DFT results

[HSE06] marcasite-type nickel diselenide (0 0 1) surface, 9.1 Å thin film: workfunction = 4.83 eV
[r²SCAN] Pt-In-Bi compound Pt5InBi (P4/mmm, tetragonal), neutral Pt antisite on the Bi site (PtBi), 28-site supercell: density of states N(E) averaged over approximately E_F ± 0.4 eV = 0.573 states/eV per atom
[HISS] Ti-Cu-Zn compound Ti6CuZn (P4/mmm, tetragonal), neutral Ti-site vacancy (VTi) (next to 2 Cu, 8 Ti and 2 Zn), 32-site supercell (remark: doubtful: the average over energy may be far from the value at the Fermi level itself, and can even change the other way): density of states N(E) averaged over approximately E_F ± 0.4 eV = 0.790 states/eV per atom
[r²SCAN] Li-Mg-Ir compound Li2MgIr (P-43m, cubic): density of states N(E) averaged over approximately E_F ± 0.4 eV = 0.313 states/eV per atom
[r²SCAN] Sr-Ga-Al compound SrGa3Al4 (P4/mmm, tetragonal): a-axis length = 4.502 angstrom, unit cell dimension c = 7.952 angstrom
[PBEsol] LaPdSi (P213), Ba substituting for La, 25% Ba (remark: doubtful: the average over energy may be far from the value at the Fermi level itself, and can even change the other way): density of states N(E) averaged over approximately E_F ± 0.4 eV = 0.570 states/eV per atom
[PET-OMat-S (machine-learned potential)] La3Mn2N5 (lanthanum manganese nitride) (Immm, orthorhombic) (remark: not the ground state; without LO-TO splitting): highest optical phonon frequency at Γ = 578 1/cm
[r²SCAN] CaLaPd2As2 (calcium lanthanum palladium arsenide) (P-3m1, trigonal), (11-20) facet, 4.3 Å thin film: E_surf = 1.18 J/m^2
[PBEsol] YSi2 (P6/mmm), Ca substituting for Y, 1 in 8: density of states N(E) averaged over approximately E_F ± 0.4 eV = 0.512 states/eV per atom
[HSE06+D3] PtHfS3Se (Pm, monoclinic): cell volume per atom = 21.6 Å3/atom
[PBEsol] NaSc2NbN4 (Fmm2): calculated bandgap energy = 0.93 eV
[r²SCAN] Sc2HfIr2 (P-3m1), (11-20) surface, 6.7 Å film: workfunction = 3.82 eV
[WC] Zn2GeO4 (I-42d): calculated bandgap energy = 2.00 eV; vs observed: Zn2GeO4 (R-3): band gap 4.68 eV
[PBEsol] Fe-Co-Al compound FeCo4Al3 (P4/mmm, tetragonal), neutral Fe-site vacancy (VFe), 32-atom cell, chemical potentials of the pure elements: ΔE_f = 2.28 eV
[HSE06] orthorhombic zinc germanium nitride (Pna2_1, orthorhombic), W substitutional on Zn (WZn), substituted fraction x = 1/8 (remark: doubtful: the moment doesn't fit the electron count, so bands are partly filled on this k-mesh): calculated maximum gap around the Fermi energy = 2.436 eV, calculated E_gap (HOMO-LUMO) = 0.000 eV, total spin magnetic moment of the cell = 1.75 Bohr magnetons, largest atomic spin magnetic moment = 0.625 Bohr magnetons; vs observed: undoped ZnGeN2 (orthorhombic, Pna21): band gap 3.3 eV (direct)
[SG4] Ir5Ge7 (iridium germanide) (I4mm, tetragonal), neutral Ge-site vacancy (VGe) (5-fold site), 36-atom simulation cell, Ge-rich chemical potentials (remark: doubtful: it includes the strain energy of another functional's geometry): ΔE_f = 2.98 eV